vacant N site near the boundary between non-crystalline Al2O3 and non-crystalline Si3N4, within a-Si3N4, 4.1 Å beyond interface 2, first shell of 2 Si
functional: HSE
remark: one site in one model; a metastable level; the glass itself may hold the carrier; its rebonding leaves an atom further out short of a bond; this method missed its lab check
vertical level above valence band of amorphous Si3N4 (charge +2 to +1): 1.51 eV
relaxation energy after the vertical transition (charge +2 to +1): 1.47 eV
mass-weighted displacement ΔQ between the charge states (+2/+1): 3.0 amu^½ Å